amorphous InGaZnO4 of low density (5.53 g/cm³), O atom (bonded to 1 In, 1 Ga and 1 Zn; 2.78 Å from the defect) at an O vacancy holding one H (charge -1; as H on metal; the missing O was bonded to 1 In, 2 Ga and 1 Zn; nearest metals Ga at 1.8 Å, In at 2.5 Å, Ga at 2.5 Å, Zn at 2.7 Å and Zn at 2.9 Å) / DFT-r2SCAN (remark: not checked against measurements; a learned potential made the glass; it may ionize in a larger cell; metals trap two of the electrons, and in HSE06 such forms are almost never as stable as charge +1; includes a lasting rearrangement of the glass; without the cell's charged background, about 0.2 eV higher per unit of positive charge; with the core hole its sign may differ) / ΔE$_{B}$(O 1s, initial state) with respect to the pristine-film O average 0.07 eV / initial-state oxygen 1s core-electron binding energy minus that of the same atom without the defect 0.35 eV
hydroxylated α-Al$_{2}$O$_{3}$ substrate, (0001) face, bridging OH site density 15.3 nm⁻², reaction O-H* + O-Co(C5H5)* → (O)2Co* + CpH (later ligand exchange; following O-H* + CoCp2 → O-Co(C5H5)* + CpH; the grafted Co is bonded to one O and two OH of the surface), 1.37 nm² supercell / r2SCAN+rVV10 (remark: the reference surface isn't in its lowest form; the surface rearranged as it relaxed) / Bader atomic charge Q(O) of the reacting atom in the transition-state structure -1.45 e / Bader atomic charge Q(H) of the reacting atom in the transition-state structure 0.38 e / Bader atomic charge Q(Co) of the reacting atom in the transition-state structure 1.24 e
a-SiBCN (8 at.% H, Si$_{28}$B$_{24}$N$_{54}$C$_{8}$H$_{10}$ supercell), one CH4 molecule / transition-state theory on r2SCAN on r2SCAN+rVV10 geometries (remark: not checked against measurements; the glass is a bond-switching model; may hold only below about 10^5 Pa; for the intact gas, which may also react with the glass; uncertain by an order of magnitude or more; a real film may be far more permeable) / base-10 logarithm of the dilute-gas permeability P in mol/(m s Pa) at 25 °C, median across 5 cells -55.9
elementary step acac* + CH$_{3}$OH* -> Hacac* + CH$_{3}$O* on the Mo(321) surface, Hacac: acetylacetone (enol), acac: acetylacetonate / harmonic transition-state theory on RPBE//rev-vdW-DF2 / log10 of the forward reaction rate per site in s⁻¹ at unit coverages and 200 °C 6.7 / log10 of the forward reaction rate per site in s⁻¹ at unit coverages and 300 °C 7.7 / log10 of the forward reaction rate per site in s⁻¹ at unit coverages and 400 °C 8.4 / log10(k$_{rev}$/s⁻¹) at 300 °C, per site at unit coverages 1.6
4H hexagonal Ag / LAK (remark: not checked against measurements) / total Fermi surface area, summed over both spins 35.6 Å⁻² / ⟨v$_{F}$⟩ 15.0 ×10⁵ m/s / density of states at the Fermi level 0.264 states/(eV atom)
CH$_{3}$NHC* dissociation to CH$_{3}$NC* + H* at the (0001) surface of cobalt / harmonic transition-state theory on RPBE//rev-vdW-DF2 / lg(k$_{fwd}$/s⁻¹) at 200 °C -0.1 / lg(k$_{fwd}$/s⁻¹) at 300 °C 2.1 / lg(k$_{fwd}$/s⁻¹) at 400 °C 3.7 / log10(k$_{rev}$/s⁻¹) at 300 °C, per site at unit coverages 1.1
In-Ga-Zn oxide (amorphous, 4:2:3 metal atomic ratio), O atom (neighbours In at 2.07 Å (which has 6 O), In at 2.08 Å (5 O), In at 2.19 Å (3 O); 3.32 Å from the defect) at an O vacancy holding one H (charge -1; as H on metal; the missing O was bonded to 3 In; nearest metals In at 1.4 Å, In at 2.1 Å, In at 2.3 Å, Zn at 2.9 Å and Zn at 3.3 Å) / LAK on r2SCAN geometries (remark: such values missed their lab check; a learned potential made the glass; it may ionize in a larger cell; metals trap two of the electrons, and in HSE06 such forms are almost never as stable as charge +1; the sign means little, as η is near 1) / ¹⁷O NMR quadrupolar coupling parameter C_Q -4.13 MHz / asymmetry η$_{Q}$ of the quadrupole coupling tensor 0.97
HfSi$_{2}$ [Cmcm, orthorhombic], 0.2 at% Si above stoichiometry / RPBE + transition-state theory with r2SCAN vibrations (remark: the same calculation in r2SCAN missed its lab check on diffusion in compounds; a lower path may exist) / activation energy for net-transport (not tracer) diffusion of Si along the b axis at 300 °C 2.49 eV / log10 D_Si (cm²/s) at 100 °C, ∥ b, net transport, not tracer -33.9 / log10 D_Si (cm²/s) at 300 °C, ∥ b, net transport, not tracer -22.2 / log10 D_Si (cm²/s) at 400 °C, ∥ b, net transport, not tracer -19.0
zinc-blende SiGe [F-43m], interstitial C, an ordered alloy, charge 0 / DFT-r2SCAN (remark: such values missed their lab check; one k-point can split like atoms by about 0.3 eV; the frozen core may make Si's shifts 10 to 20% too large) / Si 2p ΔBE (initial state, defective minus perfect crystal, 2-atom average at 1.8 Å from the defect center) -0.04 eV / Si 2p ΔBE (initial state, defective minus perfect crystal, 2-atom average at 3.5 Å from the defect center) -0.01 eV / Si 2p ΔBE (initial state, defective minus perfect crystal, 2-atom average at 3.7 Å from the defect center) -0.11 eV
a free-standing (100) film of 6 cation layers cut from antipolar orthorhombic (Pbca) ZrO2, indexed on a 10.1 × 5.3 × 5.1 Å cell, 1×2 cell, bare / HSE06 on r2SCAN+rVV10 geometries (remark: not checked against measurements; the k-mesh can miss a band edge) / E$_{vac}$ − E$_{CBM}$(bulk) averaged over both faces 3.05 eV
amorphous SiO2 between Ru(0001) electrodes with 1.1 more O per nm², O atom (bonded to 2 Si at 1.59 to 1.62 Å with an angle of 161°; 5.0 Å into the amorphous SiO2 from the electrode's outer plane) in a stack / r2SCAN ΔSCF (remark: atoms' shifts narrowly missed their lab check; one small model of the interface; the shift's zero is unsure by a few tenths of an eV) / O 1s core-level shift with respect to the mean binding energy in a-SiO$_{2}$ 3–5.5 Å from the metal 0.66 eV
gas-phase reaction GaH2(NHMe) → GaH + MeNH2 / PBE0-D3(BJ) / modulus of the imaginary harmonic frequency of the transition structure 1428 cm⁻¹ / breaking Ga-H bond length in the transition state 1.626 Å / breaking Ga-N bond length in the transition state 2.006 Å / N-H distance of the forming bond at the TS 1.529 Å
CH$_{2}$OH* dissociation to CH$_{2}$* + OH* on Mo$_{5}$Si$_{3}$(110)-Si / r2SCAN+rVV10//rev-vdW-DF2 (remark: the same calculation in rev-vdW-DF2 missed its lab check) / activation energy (E$_{a}$) relative to the adsorbed reactant state 0.44 eV
polar Pca2₁ HfO$_{2}$ containing Sr on 3.12% of cation sites together with compensating O-site vacancies on 1.56% of O sites, (001) epitaxial film, biaxial strain of 0%, alloy modelled by one Hf$_{31}$SrO$_{63}$ SQS, spatially uniform switching via a tetragonal structure / DFT (LDA) (remark: the same calculation in r2SCAN+rVV10 missed its lab check; the tetragonal structure is distorted; real films switch at far lower fields) / intrinsic switching field from the maximum slope of the energy path, forward 16.4 MV/cm / intrinsic coercive field for backward switching, from the steepest slope of the energy path 14.2 MV/cm
clean (10-10) surface of GaN, reaction Zn(C2H5)2(g) → ZnC2H5* + C2H5* (dissociative adsorption; ZnC2H5 goes to the N atom and C2H5 to the Ga atom) at two top atoms that surface each other across a trough (bare Ga and bare N), 1.32 nm² supercell / r2SCAN+rVV10 / difference in zero-point energy between the product and the separated reactants (product minus reactants) 0.02 eV
Na + Kr system (two neutral atoms in free space), lowest electronic state found, head-on collision, vs. center-of-mass energy / scalar-relativistic r2SCAN (remark: not checked against measurements) / r$_{min}$ at 1 eV 2.257 Å / r$_{min}$ at 3 eV 1.940 Å / r$_{min}$ at 10 eV 1.602 Å / r$_{min}$ at 30 eV 1.278 Å / r$_{min}$ at 100 eV 0.929 Å / r$_{min}$ at 300 eV 0.693 Å
gas-phase reaction e + Ir(PF$_{3}$)$_{3}$ → PF$_{3}$⁺ + Ir(PF$_{3}$)$_{2}$ + 2e / PBE0-D3(BJ)//ωB97X-D3(BJ) (remark: not checked against measurements) / thermodynamic threshold (T = 0 K) 13.18 eV
Pt(acac)2/Cu(111) (bare surface), undissociated, 0.67 molecules/nm² / rev-vdW-DF2 / shortest Pt-Cu bond length between adsorbate and surface 2.88 Å
the gas-phase reaction In(OEt)3 + NH3 → In(NH2)(OEt)2 + EtOH / ωB97M(2)//PBE0-D3(BJ) (remark: not checked against measurements; the saddle lies below the separated products; the reactants first form a complex; the barrier from the reactants' complex may be much higher) / ΔH‡ (298 K), one step, relative to separated reactants -37.9 kJ/mol
β-Si3N4(0001) with 6.0 NH2 and 6.0 NH per nm², reaction N-Hf(NEtMe)3* + N2H4 → N-Hf(NEtMe)2(NHNH2)* + HNEtMe (co-reactant's ligand exchange; following N-H* + Hf(NEtMe)4 → N-Hf(NEtMe)3* + HNEtMe; the grafted Hf is bonded to one NH and one NH2 of the surface), 1.50 nm² cell / r2SCAN+rVV10 / Bader atomic charge Q(Hf) of the reacting atom in the transition-state structure 2.49 e / Bader atomic charge Q(H) of the reacting atom in the transition-state structure 0.47 e
Si(100)-(2×1) with H-Si-Si-H surface dimers (one H per dimer atom), reaction Ru(cymene)(chd) → Ru(cymene)* + chd (Ru(cymene)(chd) = (1,3-cyclohexadiene)(p-cymene)ruthenium), surface cell area 1.18 nm² / rev-vdW-DF2//r2SCAN+rVV10 (remark: not checked against measurements) / net reaction energy with reactants and products at infinite separation 0.09 eV
OH adsorbed on bare monoclinic HfO2(-111), coverage 0.76 per nm², intact / rev-vdW-DF2//r2SCAN+rVV10 (remark: not checked against measurements) / E$_{ads}$ (negative for stable adsorption) -1.98 eV
rutile TiO$_{2}$ supercell (8 formula units) with 2 Sc and 1 Mo substituting for Ti atoms, lowest-energy atomic arrangement found, Imm2 after optimization at zero stress, referred to ideal rutile axes a ≤ b / DFT (LDA) (remark: the same calculation in PBEsol on the r2SCAN+rVV10 structure missed its lab check) / optical dielectric constant along the a axis 6.17 / high-frequency relative permittivity ε$_{∞}$ in the b direction 6.17 / optical-frequency dielectric constant for E ∥ c 6.93
In-Ga-Zn oxide (amorphous, 1:3:2 metal atomic ratio), Zn atom (bonded to 4 O; 3.37 Å from the defect) at an O vacancy holding one H (charge +1; as H on metal; the missing O was bonded to 1 In and 2 Ga; nearest metals Ga at 1.8 Å, In at 2.1 Å, Ga at 2.8 Å, Ga at 3.2 Å and Ga at 3.2 Å) / DFT-r2SCAN (remark: such values missed their lab check; a learned potential made the glass) / ⁶⁷Zn NQCC (C_Q) 20.9 MHz / asymmetry η$_{Q}$ of the quadrupole coupling tensor 0.34
glassy SiO_x at x = 1.75 (Si$_{40}$O$_{70}$ structural model), reaction Si-O + NH3 → Si-NH2 + H-O of one molecule with one Si-O bond, for one representative 1.61 Å Si–O bond, attacked Si coordinated by 4 O, leaving O by 2 Si, Si–O–Si angle 142° / PBE0-D3(BJ) on r2SCAN+rVV10 geometries (remark: the same calculation in r2SCAN+rVV10 missed its lab check on reaction energies; the glass is a bond-switching model) / ΔE$_{r}$ with respect to the isolated gas molecule and the empty glass host (exothermic if < 0) 1.08 eV
α-AlF$_{3}$(01-12) + 1 AlF$_{3}$, ligand transfer F* + Si(CH3)4 → CH3* + SiF(CH3)3, which hands CH3 to the added Al atom (originally bonded to 5 F), 1.92 nm² supercell / transition-state theory on ωB97M-V//r2SCAN+rVV10 (remark: r2SCAN+rVV10 missed its lab check on barriers; a higher saddle may lie on the way; the barrier may be largely the molecule's release from another site) / log10 of the unimolecular rate constant in s⁻¹ at 150 °C, adsorbed state to transition state -3.8 / log10 of the unimolecular rate constant in s⁻¹ at 250 °C, adsorbed state to transition state -0.5 / log10 of the unimolecular rate constant in s⁻¹ at 350 °C, adsorbed state to transition state 1.8
surface step NiCl* + H* → Ni* + HCl* on a NiSi(111) surface terminated by both Ni and Si / r2SCAN+rVV10//rev-vdW-DF2 (remark: this method puts whole depositions too far uphill) / energy change of the surface reaction, each species adsorbed on its own 1.99 eV
gas-phase dissociation GaMe2(nPr)⁺ → GaMe(nPr)⁺ + CH3 / ωB97M-V//ωB97X-D3(BJ) (remark: not checked against measurements) / dissociation energy (T = 0 K) 0.92 eV
gaseous Ni(OH), name: hydroxonickel / ωB97M-V//ωB97X-D3(BJ) / energy of the optimised cation relative to the vertically ionised molecule -0.11 eV
4H-SiC [P63mc], F on C's site, on the quasi-cubic site of C, net spin 1 μB at charge +2 and 0 μB at charge +1 / DFT-r2SCAN (remark: one charge is never the lowest (negative U); other motions may carry the capture; such barriers missed their lab check, and real ones can be far lower) / activation barrier for capture of an electron at charge +2, Marcus model 0.39 eV
bare (100) face of TiN, S atom (bonded to 2 H, and to Ti of the surface) of intact adsorbed H2S, surface coverage 0.86 nm⁻² / PBEsol ΔSCF on r2SCAN+rVV10 geometries (remark: its lab check passed, but had no case like this) / sulfur 2p3/2 electron binding energy below the Fermi level after calibration against a single experimental peak 164.57 eV
AlHCl* dissociation to AlCl* + H* at the (111) surface of iridium / harmonic transition-state theory on r2SCAN+rVV10//rev-vdW-DF2 (remark: the same calculation in rev-vdW-DF2 missed its lab check on barriers) / log10(k$_{rev}$/s⁻¹) at 300 °C, per site at unit coverages 12.7